HISS gives the complex formed by tungsten incorporated on the hafnium sublattice and hydrogen in an interstitial position (W(Hf)–Hᵢ) in ordered Hf₀.₅Zr₀.₅O₂ (Pc) (net spin moment: 1 μB for charge 0, 2 μB for charge -1, metastable defect configuration for charge 0) (remark: such values missed their lab check) a relaxation energy in charge state 0, from the equilibrium geometry of charge state -1 of 1.16 eV, a dimensionless Huang–Rhys coupling constant S for the defect relaxing in charge state 0 from its charge -1 geometry of 24, an effective phonon energy at charge 0, 0/-1 configuration coordinate of 43 meV, a relaxation energy in charge state -1, from the equilibrium geometry of charge state 0 of 1.20 eV, a dimensionless Huang–Rhys coupling constant S for the defect relaxing in charge state -1 from its charge 0 geometry of 26 and an effective phonon energy at charge -1, 0/-1 configuration coordinate of 41 meV.

hybrid DFT (HSE06) gives arsenic incorporated on the oxygen sublattice (As(O)) in monoclinic ZrO₂ (P2₁/c) (O site with 3 Zr ligands, mean bond length 2.09 Å, net spin moment 0 μB when the charge is +3 and 1 μB when it is +2, metastable geometry at charge +3) (remark: it has rearranged away from the named sites; one charge is never the lowest (negative U); such values missed their lab check) a relaxation energy in charge state +3, from the equilibrium geometry of charge state +2 of 1.60 eV, a dimensionless Huang–Rhys coupling constant S for the defect relaxing in charge state +3 from its charge +2 geometry of 33, an effective phonon energy at charge +3, +3/+2 configuration coordinate of 45 meV, a relaxation energy in charge state +2, from the equilibrium geometry of charge state +3 of 1.38 eV, a dimensionless Huang–Rhys coupling constant S for the defect relaxing in charge state +2 from its charge +3 geometry of 50 and an effective phonon energy at charge +2, +3/+2 configuration coordinate of 24 meV.

DFT (r2SCAN) gives the complex formed by sulfur incorporated on the oxygen sublattice and an oxygen vacancy (S(O)–V(O)) in monoclinic Ga₂O₃ (on O bonded to 3 Ga at 1.91 Å on average and O bonded to 4 Ga at 2.01 Å on average, magnetization 1 μB per cell at charge +3 and 0 μB per cell at charge +2) (remark: one charge is never the lowest (negative U); the same atoms are lower as another defect; the pair isn't bound at some charges; one charge would lose its carrier to a band; from an extrapolated curve; such values missed their lab check) a relaxation energy in charge state +3, from the equilibrium geometry of charge state +2 of 0.84 eV and a dimensionless Huang–Rhys coupling constant S for the defect relaxing in charge state +3 from its charge +2 geometry of 23.

DD-r2SCAN gives the complex formed by a hafnium vacancy and hydrogen in an interstitial position (V(Hf)–Hᵢ) in monoclinic HfO₂ (total spin moment of 1 μB in the 0 charge state and 0 μB in the -1 charge state) (remark: such values missed their lab check) a relaxation energy in charge state 0, from the equilibrium geometry of charge state -1 of 1.52 eV, a dimensionless Huang–Rhys coupling constant S for the defect relaxing in charge state 0 from its charge -1 geometry of 44, an effective phonon energy at charge 0, 0/-1 configuration coordinate of 31 meV, a relaxation energy in charge state -1, from the equilibrium geometry of charge state 0 of 1.64 eV, a dimensionless Huang–Rhys coupling constant S for the defect relaxing in charge state -1 from its charge 0 geometry of 47 and an effective phonon energy at charge -1, 0/-1 configuration coordinate of 31 meV.

hybrid DFT (HSE06) gives carbon in an interstitial position (Cᵢ) in diamond cubic Si (Fd3̄m) (total spin moment of 0 μB in the 0 charge state and 1 μB in the -1 charge state) (remark: such values missed their lab check) a relaxation energy in charge state 0, from the equilibrium geometry of charge state -1 of 0.17 eV, a dimensionless Huang–Rhys coupling constant S for the defect relaxing in charge state 0 from its charge -1 geometry of 7.5, an effective phonon energy at charge 0, 0/-1 configuration coordinate of 22 meV, a relaxation energy in charge state -1, from the equilibrium geometry of charge state 0 of 0.06 eV, a dimensionless Huang–Rhys coupling constant S for the defect relaxing in charge state -1 from its charge 0 geometry of 3.3 and an effective phonon energy at charge -1, 0/-1 configuration coordinate of 19 meV.

DD-r2SCAN predicts that the complex formed by fluorine incorporated on the carbon sublattice and fluorine in an interstitial position (F(C)–Fᵢ) in 4H-SiC (P6₃mc) (at a cubic (k) C lattice site, total spin moment 1 μB in the +1 charge state and 0 μB in the 0 charge state) (remark: such values missed their lab check) has a relaxation energy in charge state +1, from the equilibrium geometry of charge state 0 of 0.15 eV, a dimensionless Huang–Rhys coupling constant S for the defect relaxing in charge state +1 from its charge 0 geometry of 2.0, an effective phonon energy at charge +1, +1/0 configuration coordinate of 49 meV, a relaxation energy in charge state 0, from the equilibrium geometry of charge state +1 of 0.15 eV, a dimensionless Huang–Rhys coupling constant S for the defect relaxing in charge state 0 from its charge +1 geometry of 2.0 and an effective phonon energy at charge 0, +1/0 configuration coordinate of 47 meV.

HISS predicts that chlorine incorporated on the nitrogen sublattice (Cl(N)) in wurtzite AlN (total spin moment of 0 μB in the 0 charge state and 1 μB in the -1 charge state) (remark: such values missed their lab check) has a relaxation energy in charge state 0, from the equilibrium geometry of charge state -1 of 0.84 eV, a dimensionless Huang–Rhys coupling constant S for the defect relaxing in charge state 0 from its charge -1 geometry of 15, an effective phonon energy at charge 0, 0/-1 configuration coordinate of 48 meV, a relaxation energy in charge state -1, from the equilibrium geometry of charge state 0 of 0.77 eV, a dimensionless Huang–Rhys coupling constant S for the defect relaxing in charge state -1 from its charge 0 geometry of 13 and an effective phonon energy at charge -1, 0/-1 configuration coordinate of 49 meV.

hybrid DFT (HSE06) gives carbon incorporated on the oxygen sublattice (C(O)) in B1 MgO (net spin moment: 1 μB for charge +3, 2 μB for charge +2, metastable defect configuration for charge +3) (remark: it has rearranged away from the named sites; one charge is never the lowest (negative U); such values missed their lab check) a relaxation energy in charge state +3, from the equilibrium geometry of charge state +2 of 1.80 eV and a relaxation energy in charge state +2, from the equilibrium geometry of charge state +3 of 2.48 eV.

DFT (r2SCAN) gives zirconium incorporated on the gallium sublattice (Zr(Ga)) in zinc blende GaAs (total spin moment of 0 μB in the +1 charge state and 1 μB in the 0 charge state) (remark: such values missed their lab check) a relaxation energy in charge state +1, from the equilibrium geometry of charge state 0 of 0.08 eV, a dimensionless Huang–Rhys coupling constant S for the defect relaxing in charge state +1 from its charge 0 geometry of 3.9, an effective phonon energy at charge +1, +1/0 configuration coordinate of 18 meV, a relaxation energy in charge state 0, from the equilibrium geometry of charge state +1 of 0.08 eV, a dimensionless Huang–Rhys coupling constant S for the defect relaxing in charge state 0 from its charge +1 geometry of 3.8 and an effective phonon energy at charge 0, +1/0 configuration coordinate of 18 meV.

DFT (r2SCAN) predicts that technetium incorporated on the silicon sublattice (Tc(Si)) in beta-Si₃N₄ (total spin moment of 3 μB in the -4 charge state and 2 μB in the -5 charge state) (remark: one charge is never the lowest (negative U); an unsure charge correction; such values missed their lab check) has a relaxation energy in charge state -4, from the equilibrium geometry of charge state -5 of 0.61 eV, a dimensionless Huang–Rhys coupling constant S for the defect relaxing in charge state -4 from its charge -5 geometry of 12, an effective phonon energy at charge -4, -4/-5 configuration coordinate of 37 meV, a relaxation energy in charge state -5, from the equilibrium geometry of charge state -4 of 0.63 eV, a dimensionless Huang–Rhys coupling constant S for the defect relaxing in charge state -5 from its charge -4 geometry of 12 and an effective phonon energy at charge -5, -4/-5 configuration coordinate of 40 meV.

hybrid DFT (HSE06) predicts that chromium incorporated on the titanium sublattice (Cr(Ti)) in rutile TiO₂ (P4₂/mnm) (total spin moment of 1 μB in the +1 charge state and 2 μB in the 0 charge state) (remark: depends on the cell's size; such values missed their lab check) has a relaxation energy in charge state +1, from the equilibrium geometry of charge state 0 of 0.99 eV, a dimensionless Huang–Rhys coupling constant S for the defect relaxing in charge state +1 from its charge 0 geometry of 32, an effective phonon energy at charge +1, +1/0 configuration coordinate of 25 meV, a relaxation energy in charge state 0, from the equilibrium geometry of charge state +1 of 1.10 eV, a dimensionless Huang–Rhys coupling constant S for the defect relaxing in charge state 0 from its charge +1 geometry of 39 and an effective phonon energy at charge 0, +1/0 configuration coordinate of 23 meV.

DD-r2SCAN predicts that the complex formed by germanium incorporated on the gallium sublattice and a nitrogen vacancy (Ge(Ga)–V(N)) in α-GaN (total spin moment of 1 μB in the +1 charge state and 0 μB in the 0 charge state) (remark: such values missed their lab check) has a relaxation energy in charge state +1, from the equilibrium geometry of charge state 0 of 0.61 eV, a dimensionless Huang–Rhys coupling constant S for the defect relaxing in charge state +1 from its charge 0 geometry of 17, an effective phonon energy at charge +1, +1/0 configuration coordinate of 29 meV, a relaxation energy in charge state 0, from the equilibrium geometry of charge state +1 of 0.61 eV, a dimensionless Huang–Rhys coupling constant S for the defect relaxing in charge state 0 from its charge +1 geometry of 17 and an effective phonon energy at charge 0, +1/0 configuration coordinate of 30 meV.

hybrid DFT (HSE06) predicts that the complex formed by fluorine incorporated on the oxygen sublattice and an oxygen vacancy (F(O)–V(O)) in alpha-quartz SiO₂ (P3₂21) (net spin moment: 0 μB for charge +3, 1 μB for charge +2, metastable defect configuration for charge +3) (remark: one charge is never the lowest (negative U); the pair isn't bound at some charges; an unsure charge correction; such values missed their lab check) has a relaxation energy in charge state +3, from the equilibrium geometry of charge state +2 of 2.38 eV and a relaxation energy in charge state +2, from the equilibrium geometry of charge state +3 of 3.23 eV.

hybrid DFT (HSE06) gives chromium incorporated on the zinc sublattice (Cr(Zn)) in zinc blende ZnS (total spin moment of 4 μB in the 0 charge state and 5 μB in the -1 charge state) (remark: such values missed their lab check) a relaxation energy in charge state 0, from the equilibrium geometry of charge state -1 of 0.28 eV, a dimensionless Huang–Rhys coupling constant S for the defect relaxing in charge state 0 from its charge -1 geometry of 13, an effective phonon energy at charge 0, 0/-1 configuration coordinate of 18 meV, a relaxation energy in charge state -1, from the equilibrium geometry of charge state 0 of 0.29 eV, a dimensionless Huang–Rhys coupling constant S for the defect relaxing in charge state -1 from its charge 0 geometry of 13 and an effective phonon energy at charge -1, 0/-1 configuration coordinate of 18 meV.

HISS predicts that antimony incorporated on the yttrium sublattice (Sb(Y)) in cubic Y₂O₃ (Ia3̄) (on Y bonded to 6 O at 2.28 Å on average, magnetization 0 μB per cell at charge -2 and 1 μB per cell at charge -3) (remark: it has rearranged away from the named sites; one charge is never the lowest (negative U); from an extrapolated curve; such values missed their lab check) has a relaxation energy in charge state -3, from the equilibrium geometry of charge state -2 of 2.00 eV.

DD-r2SCAN gives iron in an interstitial position (Feᵢ) in corundum (Al₂O₃) (total spin moment of 2 μB in the +4 charge state and 1 μB in the +3 charge state) (remark: an unsure charge correction; such values missed their lab check) a relaxation energy in charge state +4, from the equilibrium geometry of charge state +3 of 1.06 eV, a dimensionless Huang–Rhys coupling constant S for the defect relaxing in charge state +4 from its charge +3 geometry of 13, an effective phonon energy at charge +4, +4/+3 configuration coordinate of 74 meV, a relaxation energy in charge state +3, from the equilibrium geometry of charge state +4 of 1.09 eV, a dimensionless Huang–Rhys coupling constant S for the defect relaxing in charge state +3 from its charge +4 geometry of 13 and an effective phonon energy at charge +3, +4/+3 configuration coordinate of 75 meV.

HISS predicts that phosphorus incorporated on the silicon sublattice (P(Si)) in sinoite (Si₂N₂O) (total spin moment of 0 μB in the +1 charge state and 1 μB in the 0 charge state) (remark: one charge is never the lowest (negative U); from an extrapolated curve; such values missed their lab check) has a relaxation energy in charge state 0, from the equilibrium geometry of charge state +1 of 2.54 eV and a dimensionless Huang–Rhys coupling constant S for the defect relaxing in charge state 0 from its charge +1 geometry of 46.

DFT (r2SCAN) predicts that a vacancy of In next to a vacancy of O in bixbyite In2O3 (Ia-3) (on the In site with 6 O neighbours at a mean 2.19 Å, net spin 2 μB at charge +3 and 1 μB at charge +2) (remark: the same atoms are lower as another defect; one charge would lose its carrier to a band; from an extrapolated curve; such values missed their lab check) has a relaxation energy in charge state +3, from the equilibrium geometry of charge state +2 of 0.51 eV and a dimensionless Huang–Rhys coupling constant S for the defect relaxing in charge state +3 from its charge +2 geometry of 16.

DFT (r2SCAN) gives the complex formed by tungsten incorporated on the indium sublattice and fluorine in an interstitial position (W(In)–Fᵢ) in InGaZnO₄ (P2/m) (ordered cation arrangement, at the In site with 6 O nearest neighbours, mean distance 2.19 Å, net magnetization 0 μB in charge state +2 and 1 μB in charge state +1, metastable structure in charge state +1) (remark: such values missed their lab check) a relaxation energy in charge state +2, from the equilibrium geometry of charge state +1 of 0.93 eV, a dimensionless Huang–Rhys coupling constant S for the defect relaxing in charge state +2 from its charge +1 geometry of 25, an effective phonon energy at charge +2, +2/+1 configuration coordinate of 31 meV, an effective phonon energy at charge +1, +2/+1 configuration coordinate of 29 meV and a PL FWHM (0 K, hole capture, initial charge +1) of 0.45 eV.

hybrid DFT (HSE06) predicts that Ta on B's site in zinc-blende BP (F-43m) (remark: a charge may not be stable; unreliable, as a larger cell changes the relaxation energy greatly) has a Franck–Condon shift for electron capture at charge +1 of 0.48 eV.

hybrid DFT (HSE06) predicts that tantalum incorporated on the indium sublattice (Ta(In)) in zinc blende InP (F4̄3m) (total spin moment of 0 μB in the +2 charge state and 1 μB in the +1 charge state) (remark: such values missed their lab check) has a relaxation energy in charge state +2, from the equilibrium geometry of charge state +1 of 0.15 eV, a dimensionless Huang–Rhys coupling constant S for the defect relaxing in charge state +2 from its charge +1 geometry of 6.5, an effective phonon energy at charge +2, +2/+1 configuration coordinate of 21 meV, a relaxation energy in charge state +1, from the equilibrium geometry of charge state +2 of 0.15 eV, a dimensionless Huang–Rhys coupling constant S for the defect relaxing in charge state +1 from its charge +2 geometry of 6.4 and an effective phonon energy at charge +1, +2/+1 configuration coordinate of 21 meV.